Computed values

Task: estimate the LAK + a Boltzmann-Landauer line model result for a polycrystalline fluorite NiSi2 interconnect line with a 0.5 nm nonconducting liner (aspect ratio of 2, T = 295 K, totally diffuse walls, grain length matching line width) (remark: not checked against measurements; some of the line model's inputs missed their lab checks; the grain boundaries' resistance may not be converged).
Answer: resistance per length (8 nm wide trench) 8460 Ω/μm, resistance per length (10 nm wide trench) 4240 Ω/μm, resistance per length (15 nm wide trench) 1270 Ω/μm, resistance per length (20 nm wide trench) 563 Ω/μm and resistance per length (50 nm wide trench) 50.3 Ω/μm

Task: estimate the LAK + a Boltzmann-Landauer line model result for a polycrystalline fcc Rh interconnect line with no liner (aspect ratio of 2, T = 295 K, totally diffuse walls, grain length matching line width) (remark: not checked against measurements; some of the line model's inputs missed their lab checks; the functionals differ widely on the bulk resistivity).
Answer: resistance per length (8 nm wide trench) 1090 Ω/μm, resistance per length (10 nm wide trench) 614 Ω/μm, resistance per length (15 nm wide trench) 225 Ω/μm, resistance per length (20 nm wide trench) 113 Ω/μm and resistance per length (50 nm wide trench) 14.2 Ω/μm

Q: What does PBEsol + a Boltzmann-Landauer line model give for a polycrystalline CsCl-type NiAl line with an insulating liner 1 nm thick (trench twice as deep as wide, 295 K, diffuse walls, grain length three times the conductor's width) (remark: not checked against measurements; some of the line model's inputs missed their lab checks; the grain boundaries' resistance may not be converged; the grain boundaries' resistance may depend on the cell)?
A: The resistance per length (12 nm wide trench) is 589 Ω/μm.

Q: What does PBEsol + a Boltzmann-Landauer line model give for a polycrystalline CsCl-type IrAl line with an insulating liner 1 nm thick (trench twice as deep as wide, 295 K, diffuse walls, no grain boundaries) (remark: not checked against measurements; some of the line model's inputs missed their lab checks)?
A: The resistance per length (12 nm wide trench) is 949 Ω/μm.

Task: estimate the LAK + a Boltzmann-Landauer line model result for a polycrystalline CsCl-type RhAl interconnect line with a 1 nm nonconducting liner (trench twice as deep as wide, 295 K, diffuse walls, grain length three times the conductor's width) (remark: not checked against measurements; some of the line model's inputs missed their lab checks; the grain boundaries' resistance may not be converged).
Answer: resistance per length (12 nm wide trench) 1460 Ω/μm

Task: estimate the LAK + a Boltzmann-Landauer line model result for a polycrystalline Ag (fcc) line with a 0.5 nm nonconducting liner (aspect ratio of 2, T = 295 K, totally diffuse walls, grain length matching line width) (remark: not checked against measurements; some of the line model's inputs missed their lab checks; the grain boundaries' resistance may not be converged; the grain boundaries' resistance may depend on the cell).
Answer: resistance per length (8 nm wide trench) 1240 Ω/μm, resistance per length (10 nm wide trench) 625 Ω/μm, resistance per length (15 nm wide trench) 190 Ω/μm, resistance per length (20 nm wide trench) 84.4 Ω/μm and resistance per length (50 nm wide trench) 7.54 Ω/μm

Q: What does LAK + a Boltzmann-Landauer line model give for a polycrystalline hcp Ru interconnect line with a 1 nm nonconducting liner (aspect ratio of 2, T = 295 K, totally diffuse walls, grain length matching line width) (remark: not checked against measurements; some of the line model's inputs missed their lab checks; the functionals differ widely on the bulk resistivity; the grain boundaries' resistance may not be converged)?
A: The resistance per length (8 nm wide trench) is 2920 Ω/μm, the resistance per length (10 nm wide trench) is 1440 Ω/μm, the resistance per length (15 nm wide trench) is 441 Ω/μm, the resistance per length (20 nm wide trench) is 204 Ω/μm, the resistance per length (50 nm wide trench) is 22.1 Ω/μm and the resistance per length (12 nm wide trench) is 832 Ω/μm.

Task: estimate the PBEsol + a Boltzmann-Landauer line model result for a polycrystalline bcc W interconnect line with no liner (aspect ratio of 2, T = 295 K, totally diffuse walls, grain length matching line width) (remark: not checked against measurements; some of the line model's inputs missed their lab checks).
Answer: resistance per length (8 nm wide trench) 2330 Ω/μm, resistance per length (10 nm wide trench) 1240 Ω/μm, resistance per length (15 nm wide trench) 404 Ω/μm, resistance per length (20 nm wide trench) 186 Ω/μm and resistance per length (50 nm wide trench) 17.8 Ω/μm

Q: What does LAK + a Boltzmann-Landauer line model give for a polycrystalline fcc Cu interconnect line with no liner (trench twice as deep as wide, 295 K, diffuse walls, grains as long as the conductor is wide) (remark: not checked against measurements; some of the line model's inputs missed their lab checks; the grain boundaries' resistance may not be converged; the grain boundaries' resistance may depend on the cell)?
A: The resistance per length (8 nm wide trench) is 818 Ω/μm, the resistance per length (10 nm wide trench) is 437 Ω/μm, the resistance per length (15 nm wide trench) is 143 Ω/μm, the resistance per length (20 nm wide trench) is 65.9 Ω/μm and the resistance per length (50 nm wide trench) is 6.32 Ω/μm.

Task: estimate the LAK + a Boltzmann-Landauer line model result for a polycrystalline CsCl-type RuAl line with an insulating liner 0.5 nm thick (aspect ratio of 2, T = 295 K, totally diffuse walls, grain length matching line width) (remark: not checked against measurements; some of the line model's inputs missed their lab checks; the grain boundaries' resistance may not be converged; a grain boundary is taken without spin, though a magnetic state lies lower; another form of a grain boundary would change it).
Answer: resistance per length (8 nm wide trench) 3390 Ω/μm, resistance per length (10 nm wide trench) 1730 Ω/μm, resistance per length (15 nm wide trench) 540 Ω/μm, resistance per length (20 nm wide trench) 246 Ω/μm and resistance per length (50 nm wide trench) 24.6 Ω/μm

Q: What does r2SCAN + a Boltzmann-Landauer line model give for a polycrystalline MnP-type NiSi interconnect line with a 1 nm nonconducting liner (trench twice as deep as wide, 295 K, diffuse walls, grain length three times the conductor's width) (remark: not checked against measurements; some of the line model's inputs missed their lab checks; the grain boundaries' resistance may not be converged; the grain boundaries' resistance may depend on the cell)?
A: The resistance per length (12 nm wide trench) is 1090 Ω/μm.

Task: estimate the LAK + a Boltzmann-Landauer line model result for a polycrystalline C11b MoSi2 interconnect line with a 2 nm nonconducting liner (aspect ratio of 2, T = 295 K, totally diffuse walls, grain length matching line width) (remark: not checked against measurements; some of the line model's inputs missed their lab checks; the grain boundaries' resistance may depend on the cell; the grain boundaries' resistance may not be converged).
Answer: resistance per length (10 nm wide trench) 68600 Ω/μm, resistance per length (15 nm wide trench) 13500 Ω/μm, resistance per length (20 nm wide trench) 4790 Ω/μm and resistance per length (50 nm wide trench) 250 Ω/μm